At the WC level, Pb6 S5 in C2/m shows a density of electronic states g(E) within roughly 0.4 eV on either side of the Fermi level of 0.191 states/eV per atom.
At the PBEsol level, Sr2CaAg3 in P4/mmm shows a ΔHf of -0.24 eV per atom.
At the PBEsol level, Nb1 Ta3 W4 in P4/mmm shows a single-crystal elastic constant C33 of 393.6 GPa, a single-crystal elastic constant C44 of 71.60 GPa, a Hill-averaged Poisson ratio of 0.359, a polycrystalline longitudinal sound velocity of 4.617 km/s, a transverse acoustic velocity vT in polycrystalline form of 2.163 km/s and an elastic Debye temperature θD of 284.8 K.
At the v2-sregTM level, WAs2 in C2/m (+2.4% biaxial strain in the (010) plane) shows a calculated band gap of 0.00 eV.